DFT results

r2SCAN run on InZn2Y3 (P4/mmm, tetragonal) (remark: metallic, and in good metals electrons carry most of the heat) finished: ratio of bulk modulus to shear modulus = 1.78, longitudinal speed of sound = 4.36 km/s, speed of sound (transverse waves) = 2.47 km/s, average sound velocity = 2.75 km/s, TD = 284 K, amorphous limit of the lattice thermal conductivity = 0.62 W m⁻¹ K⁻¹
r2SCAN run on Au3Ba4Br (Cmmm, orthorhombic) (remark: metallic, and in good metals electrons carry most of the heat) finished: ratio of bulk modulus to shear modulus = 2.22, longitudinal speed of sound = 2.56 km/s, speed of sound (transverse waves) = 1.36 km/s, average sound velocity = 1.52 km/s, TD = 135 K, amorphous limit of the lattice thermal conductivity = 0.26 W m⁻¹ K⁻¹
r2SCAN run on Nb2TiHfC4 (P2/m, monoclinic) finished: CIELAB lightness = 65, CIELAB red-green coordinate a* = 1, CIE 1976 b* coordinate = -10, C* value in CIELAB color space = 10
r²SCAN+rVV10 run on MgLiBr3 (C2/m, monoclinic) finished: atomic volume = 24 A^3/atom
r2SCAN run on SnTi2Y (Cmcm, orthorhombic) finished: first-neighbor distance r(Ti–Ti) = 2.83 Å, nearest-neighbour bond length d(Ti–Sn) = 2.97 Å, nearest-neighbour bond length d(Y–Sn) = 3.08 Å
r2SCAN run on In6Ga (C2/m) (remark: elastically unstable) finished: elastic stiffness constant C11 = 51.9 GPa, elastic stiffness constant C12 = 38.2 GPa, elastic stiffness constant C13 = 33.2 GPa, elastic stiffness constant C22 = 66.1 GPa, elastic stiffness constant C23 = 24.3 GPa, elastic stiffness constant C33 = 67.3 GPa
r2SCAN run on Al9Fe3Si (P63/mmc, hexagonal) finished: compression modulus = 122 GPa
r2SCAN run on InSc3C2 (P63/mmc, hexagonal) finished: total magnetic moment per atom = 0.0 μB/atom